Calculated properties

formula; space group; theory; magnetic moment per atom [μB per atom]
C2Cr3N5Ti4; #160; r²SCAN; 0.5